First-principles data

Task: estimate the rev-vdW-DF2 result for the reaction CH3OH* → CH3* + OH* on Ru(10-15) (remark: not checked against measurements).
Answer: reaction energy relative to isolated adsorbed species, without coadsorbate interactions -1.35 eV